Task: estimate the PET-OMAD-S (machine-learned potential) result for a neutral vacant Hf site (next to 3 Ge and 10 Hf) in hafnium germanide (Hf3Ge) [P1] (Hf-rich limit, 32-atom supercell).
Answer: defect formation enthalpy ΔH_f 2.6 eV

Task: estimate the LC-ωPBE result for CuSiO3 [Pmma] (remark: not the ground state).
Answer: highest spin moment of any atom 0.741 μB

Q: What does GGA-PBEsol give for strontium lead tin oxide (SrPb2SnO) [P4/mmm]?
A: The formation energy from the elements is -0.8 eV/atom.

Q: What does HLE16 give for a (001) film of lanthanum bismuth oxide (LaBiO4) (approximately 10 Å thick, indexed in the unit cell of the ordered structure)?
A: The calculated band gap is 0.8 eV.

Q: What does GGA-PBEsol give for a neutral F interstitial defect in spinel CuCo2O4 (supercell size: 28 atoms)?
A: The DOS within ~0.4 eV of E_F is 0.790 states/eV per atom, the spin polarization around the Fermi energy is -21.28 %, the net spin magnetic moment per cell is 2.74 μB and the highest spin moment of any atom is 0.267 μB.

Q: What does r²SCAN give for an As substitutional on Sn in La5AuSn2 intermetallic [Pbam] (1 of 8 replaced)?
A: The energy of substitution is -1.0 eV.

Task: estimate the SCAN result for a neutral vacant Ba site (site 2 of 2) in barium iron tin oxide (Ba3Fe2SnO9) [P4/mmm] (vs. pure elements, 30 atoms/cell) (remark: doubtful: it includes the strain energy of another functional's geometry).
Answer: defect formation enthalpy ΔH_f 9.9 eV

Task: estimate the TASK result for the (001) surface of Sc2TiNbGe2 [P-4m2] (7.3 Å film).
Answer: DOS within ~0.2 eV of E_F 0.446 states/eV per atom

Q: What does GGA-PBEsol give for sodium manganese chloride (Na2Mn3Cl8) [R-3m]?
A: The highest spin moment of any atom is 4.329 μB.

Task: estimate the GGA-PBEsol result for the (100) surface of silver copper indium sulfide (AgCuIn2S4) [I-42m] (thickness t = 5.6 Å).
Answer: calculated band gap 1.0 eV

Task: estimate the SevenNet-0 (machine-learned potential) result for a Zn substitutional on Cd (site 1 of 2) in CdHgSSe [Pm] (1 of 8 replaced).
Answer: energy of substitution -0.2 eV

Task: estimate the r²SCAN result for the (001) surface of Pd6AuZn2 [Fmmm] (12.0 Å film).
Answer: avg. NN distance r_NN 2.654 angstrom, geometric slab thickness excluding atomic radii 10.33 angstrom and minimum interatomic distance 2.645 angstrom

Task: estimate the r²SCAN+rVV10 result for the (001) surface of ScBiO3 [P21/c] (11.3 Å film).
Answer: specific surface energy 0.7 J m-2

Task: estimate the GGA-PBEsol result for a neutral vacant Os site in barium osmium oxide (BaOsO3) [Pm-3m] (vs. pure elements, 35 atoms/cell) (remark: doubtful).
Answer: defect formation enthalpy ΔH_f -2.2 eV

Task: estimate the optB88-vdW result for the (010) surface of calcium platinum silicide (Ca3Pt4Si2) [C2/m] (thickness t = 4.2 Å).
Answer: calculated band gap 0.0 eV

Q: What does r²SCAN give for an Au substitutional on Cu in MgCu2In intermetallic [P63/mmc] (1 of 12 replaced)?
A: The a is 4.381 angstrom, the c lattice constant is 8.082 angstrom, the average of the 11 shortest interatomic distances from the doping site is 2.825 angstrom and the atomic volume change ΔΩ/Ω_0 is 1.778 %.

Task: estimate the GGA-PBEsol result for the (110) surface of LaY4Ag intermetallic [P4/mmm] (thickness t = 10.1 Å).
Answer: DOS within ~0.2 eV of E_F 1.431 states/eV per atom

Q: What does r²SCAN give for CrPt3 [P63/mmc]?
A: The crystallographic density D_x is 17.71 g cm⁻³, the avg. NN distance r_NN is 2.733 angstrom, the a is 5.472 angstrom, the c lattice constant is 4.606 angstrom and the average distance between Cr and its 12 nearest neighbours is 2.764 angstrom.

Q: What does rev-vdW-DF2 give for a Cl substitutional on Se in 2H-NbSe2 (1 of 16 replaced) (remark: doubtful: the cells may differ in a second way, such as a distortion that only some of them made, so their differences needn't come from the stated change)?
A: The DOS within ~0.4 eV of E_F is 0.635 states/eV per atom.

Q: What does optB88-vdW give for Ga substituting for Zn (next to 4 Se) in Hg4Zn2Se3Te3 [P3m1] (1 in 6) (remark: doubtful: it includes the strain energy of another functional's geometry)?
A: The energy of substitution is 0.5 eV.

Q: What does GGA-PBEsol give for copper silver oxide (Cu5AgO2) [Cm]?
A: The arithmetic mean of the Voigt and Reuss shear moduli is 24.79 GPa, the polycrystalline Young's modulus (Hill) is 69.73 GPa, the frequency of the highest optical mode at Γ in the computed cell is 561.5 cm^-1, the ν (Hill average) is 0.407, the polycrystalline longitudinal sound velocity is 4.390 km/s and the transverse elastic wave velocity in the polycrystal is 1.741 km/s.

Q: What does LDA give for the (110) surface of Al2GeS [I-42d] (7.9 Å film) (remark: doubtful: it includes the strain energy of another functional's geometry)?
A: The specific surface energy is 0.8 J m-2.

Q: What does PBEsol+D3(BJ) give for As2Se3 [C2/m]?
A: The calculated band gap is 0.5 eV.
In experiments on As2Se3 (amorphous), the optical gap is 1.8 eV (approximate).

Q: What does PET-OMat-S (machine-learned potential) give for a Ti substitutional on Al (site 3 of 3) in zinc indium aluminum oxide (Zn2InAl3O8) [P1] (1 of 6 replaced)?
A: The energy of substitution is 0.9 eV.

Task: estimate the GGA-PBEsol result for scheelite-type SrCrO4.
Answer: hole eff. mass (directional harmonic avg.) 2.870 m_e, arithmetic mean of the Voigt and Reuss shear moduli 31.24 GPa, polycrystalline Young's modulus (Hill) 82.39 GPa, elastic constant C11 119.8 GPa and elastic constant C12 57.82 GPa

Q: What does HSE06 give for Ca3Mg8La intermetallic [R3m]?
A: The DOS within ~0.4 eV of E_F is 0.598 states/eV per atom.

Task: estimate the HISS result for the (110) surface of YScCu2 [P4/mmm] (9.4 Å film) (remark: doubtful).
Answer: DOS within ~0.2 eV of E_F 0.713 states/eV per atom

Task: estimate the HSE06 result for the (11-20) surface of PdPt2NiGe2 [P3m1] (6.0 Å film).
Answer: calculated band gap 0.0 eV

Q: What does HSE06 give for a neutral vacant Al site (next to 6 Al, 4 Co, 2 Ni and 2 Ru) in Ru2Co3NiAl6 intermetallic [Pmmm] (supercell size: 24 atoms)?
A: The DOS within ~0.4 eV of E_F is 0.277 states/eV per atom.

Q: What does r²SCAN give for a neutral Ga vacancy (site 4 of 4) in Ga4Al4N7P [Pm] (32-atom cell)?
A: The mean outward NN displacement Δr around the defect is 0.294 angstrom and the largest atomic shift in the host crystal is 0.465 angstrom.

Q: What does r²SCAN give for Cd substituting for Al (9-fold site) in Ti6Rh7Al16 [Fm-3m] (1 in 16)?
A: The a is 12.11 angstrom, the average of the 9 shortest interatomic distances from the doping site is 2.733 angstrom and the atomic volume change ΔΩ/Ω_0 is 1.569 %.

Q: What does vdW-DF3-opt1 give for a Ca substitutional on Mg (next to 5 Mg, 8 Rh and 1 Sc) in Mg4ScRh5 intermetallic [P4/mmm] (1 of 16 replaced) (remark: doubtful: it includes the strain energy of another functional's geometry)?
A: The energy of substitution is 0.6 eV.